DFT results

At the HSE level, the calcium–zinc complex (Ca_Al–Zn_Al) in AlN (charge +1, spin 3/2, about Cs symmetry, nucleus: Ca with 5 N at 2.19 to 2.74 Å, part of the defect, 2.22 Å from the atom with the most spin) (remark: a state with opposed spins is lower; the ground state is unsure; the isotropic part lacks core polarization) shows an A_iso(⁴³Ca) of -22.3 MHz and an anisotropic ⁴³Ca hyperfine constant b (A∥ = a + 2b) of 2.50 MHz.